Task: estimate the r2SCAN result for interstitial O next to interstitial O in beta-Si3N4 (P63/m) (charge 0, C1 symmetry, atom: the defect's O with the longer distance to its nearest Si, with 2 Si as neighbours) (remark: further local modes may be missing).
Answer: Si–O–Si valence angle 135 deg

Q: What does r2SCAN give for the complex formed by platinum at a substitutional site and an oxygen interstitial (Pt_{Si}–Oᵢ) in elemental silicon-I (charge 0, Cs symmetry, atom: the defect's O, with 2 Si as neighbours)?
A: The Si–O–Si valence angle is 172 deg.